Computed values

[ωB97M-V/SMD//B3LYP-D4] rupture of the Si–O linkage of SiF3-OSiH3 (a molecular model of SiO2) in water on attack by HO2⁻ (whose O–O linkage stays intact), extra explicit waters: 3, etchant: 1 M, mechanism: associative (remark: this method missed its lab check; no saddle was found, so a constrained structure stands in for it; in ωB97M-V/SMD it lies below a neighboring minimum, so is no barrier from that side): Gibbs energy of the first transition state relative to the separated reactants (Si-O forms, 25 °C) = 16.5 kJ/mol
[rev-vdW-DF2//r²SCAN+rVV10] a-Si3N4 surface at coverages of 4.3 nm⁻² for F and 4.3 nm⁻² for NH, reaction F* + MoCl5 → Cl* + MoFCl4, cell footprint 1.16 nm² (remark: not checked against measurements; its edge-sharing tetrahedra may be unusually reactive; one patch of a glass that a learned potential made; the slab has a lower form): reaction energy (from the separated reactants to the adsorbed products) = 0.02 eV, reaction energy (from the separated reactants to the separated products) = 0.45 eV, desorption energy of the gaseous product = 0.43 eV